Task: estimate the PBE+U result for CsTlVF6 (cesium thallium vanadium fluoride) in Imma, no. 74.
Answer: cell length a 7.583 angstrom, b-axis lattice constant 8.576 angstrom and c-axis length 11.37 angstrom